Simulation summary

## a-InGaZnO4 obtained at a quenching rate of 3 K ps⁻¹, O atom (bonded to 1 In, 2 Ga and 1 Zn at 1.91 to 2.13 Å), defect-free, quenched sample 1
HSE06 on r2SCAN geometries results
remark: such values missed their lab check; a learned potential made the glass; the sign means little, as η is near 1
¹⁷O quadrupolar coupling constant C_Q: 3.47 MHz